Calculated properties

r2SCAN meta-GGA gives an O atom (bonded to 3 Ga at 1.87 to 1.90 Å) in amorphous Ga-Zn oxide (Ga:Zn = 5:1) (defect-free, quenched sample 4) (remark: such values missed their lab check; a learned potential made the glass) a C_Q(¹⁷O) of 6.24 MHz and a quadrupolar asymmetry parameter ηQ of 0.51.

r2SCAN meta-GGA gives a Ga atom (bonded to 5 O; 3.06 Å from the defect) at interstitial H (charge -1; as H on metal; nearest metals In at 1.8 Å, Ga at 2.5 Å, Zn at 2.7 Å, In at 3.0 Å and Ga at 3.1 Å) in amorphous 3:2:1 indium-gallium-zinc oxide (remark: not checked against measurements; a learned potential made the glass; usually not the lowest form at this charge; without the cell's charged background, about 0.2 eV higher per unit of positive charge; with the core hole its sign may differ) an initial-state Ga 1s core-level shift (CLS) from the mean Ga binding energy in the defect-free film of -0.19 eV and an initial-state Ga 1s core-level binding energy shift relative to the same atom in the defect-free structure of -0.22 eV.

r2SCAN+rVV10 gives the band of the rock of CH3 bonded to N (mixed with the antisymmetric N-C stretch of CH3 bonded to N; the 3rd highest in wavenumber of 3 such; one mode per cell) at the reacting site after the step SiMe3(NMe2) → SiMe3* + NMe2* on (-111)-oriented monoclinic ZrO₂ with a bare surface (1.3 nm² cell) (remark: such values missed their lab check in r2SCAN+rVV10; the product may have lower forms) a harmonic frequency ω of 1042 cm^-1 and a harmonic vibrational frequency upon H-to-D isotopic substitution of 820 cm^-1.

TASK on r2SCAN geometries gives cubic BN (F-43m) with Zn/(Zn+B) = 6.25% (5.3×10²¹ cm⁻³) (periodic array of neutral dopants, at the undoped r2SCAN lattice, no spin-orbit coupling) (remark: not checked against measurements; its carriers are neither clearly free nor bound) a ΔE_CBM (doped minus undoped, host cores aligned) of 0.253 eV, a spectral weight retained by the conduction band edge of 92 % and a zinc character of the conduction band edge of 9.8 %.

HSE06 hybrid DFT predicts that nitrogen substituting for carbon with added hydrogen close to the interface of SiO₂ with the (0001) and (000-1) faces of 4H-SiC (3.9 Å into the 4H-SiC from interface 1, the Si face, (0001), of 4H-SiC against SiO2) (remark: one site in one model; the passivant doesn't stay bonded at the defect; its depth differs with its charge; this method missed its lab check) has an Et − Ev (+2/0), 4H-SiC of 1.14 eV.

PBEsol ΔSCF on r2SCAN+rVV10 geometries predicts that an N atom (in C10H24N3W; bonded to C and W) of the adsorbed product of the step O-H* + W(NtBu)2(NMe2)2 → O-W(NtBu)2(NMe2)* + HNMe2 on hydroxylated m-HfO₂(-111) slab with 2.3 singly coordinated and 2.3 bridge-bonded OH groups per nm² of surface (coverage 0.76 per nm²) (remark: its lab check passed, but had no case like this; the product may have lower forms) has a N 1s core ionization energy (relative to the vacuum level of the surface with no adsorbate, calibrated using one experimental peak) of 402.51 eV.

rev-vdW-DF2//r2SCAN+rVV10 predicts that the reaction PH3(g) + Cl* → PH2* + HCl(g) (exchange with a surface group; the molecule's H atom bonds to the surface group's Cl atom, and the rest of the molecule stays on the surface) at a surface Ga atom on otherwise clean GaP(001)-2×4 with mixed dimers (a neighbouring P bears H, 2.36 nm² cell) (remark: not checked against measurements; a lower path may exist; the barrier may be largely the molecule's release from another site) has an energy barrier relative to the adsorbed reactants of 1.18 eV, a saddle-point energy relative to the reactant asymptote of 0.55 eV, a transition-state energy relative to the adsorbed products of 0.13 eV and an overall barrier for reaction and desorption, taken as the largest uphill energy difference from any earlier to any later state of 1.29 eV.

r2SCAN meta-GGA predicts that Beᵢ diffusion in cubic CaF₂ (path: the lowest for long-range travel, charge +2) (remark: a rival form or path lies close; not checked against measurements) has an activation volume for migration (positive when the barrier increases with pressure) of 0.1 Å^3, a minimum ∂Em/∂ε_biax over orientations, (001) plane, tensile strain positive of -22 meV/%, a strain derivative of the migration barrier for biaxial strain in the (001) plane (tensile positive), maximum over orientations of 10 meV/%, a lowest (signed) strain coefficient of the migration energy among orientations, under uniaxial tension along [110] of -36 meV/% and a maximum strain derivative of the migration barrier over orientations, uniaxial stress along [110] (tensile strain positive) of 42 meV/%.

r2SCAN+rVV10 with PBEsol's Born charges and ε∞ gives perovskite BaTiO3 with 1 Ga for Ti and 1 Ta for Ti in 8 formula units (lowest arrangement found, stress-free, space group Cm, pseudocubic axes a ≤ b ≤ c, single domain at 0 K and fixed strain) (remark: this method missed its lab check; the cell is polar, so this may be a frozen ferroelectric's response) an orientationally averaged static dielectric constant of 55.4, a static dielectric constant along a of 65.6, a static permittivity εb of 65.6 and a static dielectric constant along c of 35.0.

DFT-LDA gives wurtzite ZnO with 25% Ca on the cation sublattice ((0001) film at -2% biaxial strain, one quasi-random Zn36Ca12O48 cell, single domain) (remark: the same calculation in r2SCAN+rVV10 missed its lab check) a piezoelectric modulus d33,f of a laterally clamped film along the surface normal of 7.70 pm/V.

r2SCAN on HSE06 geometries predicts that Cd replacing Ga paired with As replacing N in GaN (charge 0, spin 1/2, about Cs symmetry, nucleus: As with 3 Ga at 2.27 to 2.28 Å and 1 Cd at 2.47 Å, part of the defect and with the most spin) has an eQV_zz/h at the ⁷⁵As nucleus of 204 MHz and a spin-up minus spin-down electron count in the atom's Voronoi cell of 0.454 electrons.

RPBE on r2SCAN+rVV10 geometries gives a shorted capacitor of wurtzite Al0.67Sc0.33N (0001) between Mo(110) electrodes (8 cation planes thick, ordered alloy with zigzag chains of the rarer cation, bcc Mo strained to fit the film, single domain, with Mg in place of all the outermost cations at its top interface, polarized away from the top interface) (remark: not checked against measurements) a Δ(E_CBM − EF) at the top interface relative to the stoichiometric termination of 0.52 eV.

DD-r2SCAN predicts that Al on Sc's site in cubic Sc2O3 in Ia-3 (on the Sc site with 6 O neighbours at a mean 2.12 Å, net spin 1 μB at charge +1 and 0 μB at charge 0, in a metastable form at charge 0) (remark: such values missed their lab check) has a photon energy of vertical emission on electron capture at charge +1, if radiative of 3.93 eV and a vertical optical transition energy for hole ionization at q = +1 of 2.79 eV.

HISS gives an O vacancy near the o-HfO₂(100)/a-SiO₂ interface (3.0 Å into the orthorhombic HfO2 from interface 2, at a site bonded to 4 Hf) (remark: one site in one model; the same calculation in HSE06 missed its lab check) a U_eff = E(q+1) + E(q−1) − 2E(q) at q = 0 of 1.41 eV and a U_eff = E(q+1) + E(q−1) − 2E(q) at q = -1 of -0.26 eV.

ωB97X-D3(BJ) predicts that the product complex of the gas-phase protolysis Hf(N(CH₃)₂)4 + CH₃OH → Hf(N(CH₃)₂)3(CH₃O) + HN(CH₃)₂ (singlet) has a ΔS with respect to the free reactants at 298 K and 1 bar of -170.4 J/(mol K) and a q_Hirshfeld (first reactant fragment) of 0.13 e.

r2SCAN meta-GGA predicts that an In atom (bonded to 6 O at 2.08 to 2.65 Å) in amorphous 3:1:1 indium-gallium-zinc oxide (defect-free, quenched sample 6) (remark: such values missed their lab check, which had only other elements; a learned potential made the glass) has a ¹¹⁵In quadrupolar coupling constant C_Q of -252 MHz and a quadrupolar asymmetry parameter ηQ of 0.73.